DFT results

According to PBEsol, AgAuGe2Se2S4 in Cm (remark: doubtful: it includes the strain energy of another functional's geometry) has a mixing energy relative to AgGeSeS₂ and AuGeSeS₂ in the C2/m structure of -10.48 meV/atom.